Computed values

bixbyite indium oxide, iridium atom occupying an indium lattice site, charge +1, spin 1/2, on the In site with 6 O at a mean 2.18 Å, about Ci symmetry, nucleus: In with 6 O at 2.13 to 2.24 Å, 3.35 Å from the atom with the most spin, mean of 2 alike by r2SCAN on HSE06 geometries (remark: the isotropic part lacks core polarization) => isotropic ¹¹⁵In hyperfine coupling a -24.2 MHz, axial ¹¹⁵In hyperfine coupling b (A∥ = a + 2b) 0.29 MHz